Calculated properties

Formula	Space group	System	Method	Remark	Result
rhodium silicide	P2<sub>1</sub>3	freestanding [110]-oriented nanowire, 1.16 nm in diameter,, 54 atoms per repeat, as Rh27Si27, 300 K, current along the wire	RPBE on rescaled r2SCAN geometries	not checked against measurements	ballistic conductance G<sub>b</sub> with E<sub>F</sub> shifted by -0.2 eV 1.96 G₀; ballistic conductance G<sub>b</sub> with E<sub>F</sub> shifted by -0.1 eV 2.34 G₀; ballistic conductance G<sub>b</sub> with E<sub>F</sub> shifted by +0.1 eV 2.73 G₀; ballistic conductance G<sub>b</sub> with E<sub>F</sub> shifted by +0.2 eV 2.14 G₀
Ag	Fm-3m	free-standing 1.31 nm diameter [100] nanowire, 32 atoms per repeat, 300 K, current along the wire	RPBE on rescaled r2SCAN geometries	not checked against measurements	ballistic conductance 13.0 G₀; ballistic conductance normalised to cross-sectional area 0.712 ×10¹⁵ S/m²; ballistic G/A as a fraction of the bulk value 0.865; conductivity ratio σ/σ<sub>bulk</sub> assuming equal, constant relaxation times 0.644
molybdenum	Im-3m	freestanding [100]-oriented nanowire, 1.26 nm in diameter,, 25 atoms per repeat, 300 K, current along the wire	PBEsol + non-self-consistent spin-orbit coupling on rescaled r2SCAN geometries	not checked against measurements	ballistic conductance G<sub>b</sub> with E<sub>F</sub> shifted by -0.2 eV 20.8 G₀; ballistic conductance G<sub>b</sub> with E<sub>F</sub> shifted by -0.1 eV 21.5 G₀; ballistic conductance G<sub>b</sub> with E<sub>F</sub> shifted by +0.1 eV 18.6 G₀; ballistic conductance G<sub>b</sub> with E<sub>F</sub> shifted by +0.2 eV 17.4 G₀
titanium monosilicide	Pnma	freestanding [001]-oriented nanowire, 0.55 nm in diameter,, 8 atoms per repeat, as Ti4Si4, 300 K, current along the wire	DFT (r2SCAN)	not checked against measurements; magnetic here, unlike the bulk, perhaps spuriously; very sensitive to the Fermi level	ballistic conductance 1.48 G₀; ballistic conductance normalised to cross-sectional area 0.484 ×10¹⁵ S/m²; ballistic G/A as a fraction of the bulk value 2.09; conductivity ratio σ/σ<sub>bulk</sub> assuming equal, constant relaxation times 1.54; percentage of ballistic conductance carried by majority-spin electrons 100 %